Simulation summary

Q: What does r2SCAN give for LaCuIn5 (No. 123)?
A: The enthalpy of formation is -0.35 eV/atom.